Within RPA@r2SCAN, Cu₂In₂SO₃ [Cm] (remark: doubtful: the cells may differ in a second way, such as a distortion that only some of them made, so their differences needn't come from the stated change) is found to have an enthalpy of formation of -1.10 eV per atom.

Within r2SCAN+rVV10, YZn2AlSi [Imm2] is found to have an enthalpy of formation of -0.45 eV per atom.